{"formula": "vacancy-mediated diffusion of substitutional Cr paired with a vacancy on the Al sublattice along the Σ3 (111)[1-10] symmetric tilt boundary of CsCl-type IrAl", "xc": "DFT-r2SCAN", "remark": "not checked against measurements", "segregation energy referenced to the identical defect in bulk IrAl (negative values favor segregation) [eV]": 1.52}